First-principles data

The neutral point defect Vac_Zr (14-fold site) in Cu3RhZr4 [R-3m, #166] (32-atom supercell, referenced to the pure elements) was studied in r2SCAN, where its formation energy equals 1.8 eV.
Within HSE12s, Y6GeTe3Se2 (0 1 0) [C2/m, #12] (12.4-Å-thick slab) is found to have a density of states within about 0.2 eV of the Fermi level of 0.517 states/eV per atom.
A neutral S vacancy in a sheet of Ga2TeS (32-atom cell) was studied in r²SCAN+D3(BJ)-ATM, where its electron affinity equals 4.6 eV.
The point defect Zn_Ga in GaRhRuTa [I-4m2, #119] (1 of 8 replaced) was studied in r2SCAN, where its substitution energy equals 0.3 eV.
Within PBEsol, the point defect Pt_Zn in chalcopyrite zinc silicon arsenide (1 of 10 replaced) is found to have a substitution energy of 1.0 eV.
The neutral point defect Va_Ru in RuV3 [Fm-3m, #225] (32-site supercell, μ_Ru at the Ru-rich limit) was studied in PBEsol, where its formation energy equals 4.6 eV.
Within HSE06, the point defect Hf_Zr (14-fold site) in Ga4Zr5 [P6_3/mcm, #193] (1 of 20 replaced) is found to have a substitution energy of 0.2 eV.
The neutral point defect P_Al (site 5 of 5) in Al5InN5P [P3m1, #156] (supercell of 48 atoms) was studied in PBEsol, where its density of states within about 0.4 eV of the Fermi level equals 0.085 states/eV per atom.